Within PBEsol, substitutional germanium on the silicon site in orthorhombic La2AlSi (Pmc2_1, orthorhombic) (sublattice concentration 1/8) is found to have a ΔE_sub of -0.26 eV.